First-principles data

## RbCl$_{2}$ [I4/mmm]
HLE16 results
⟨ε$_{∞}$⟩: 2.630
directionally averaged long-wavelength refractive index: 1.622
optical birefringence (extraordinary minus ordinary): 0.690

## TiMo$_{2}$ [Cmmm]
EAM (force field) results
wavenumber of the lowest-lying optical phonon at the Brillouin zone centre (negative if imaginary): 127.3 cm⁻¹

## TaIr [Pnma]
HSE06 hybrid DFT results
remark: doubtful: it includes the strain energy of another functional's geometry
relative energy vs. the P4/mmm polymorph: -14.26 meV per atom

## ordered In$_{0.25}$Ga$_{0.5}$Al$_{0.25}$Sb$_{0.5}$As$_{0.5}$ [Cm]
SevenNet-0 (machine-learned potential) results
formation enthalpy: -0.2 eV per atom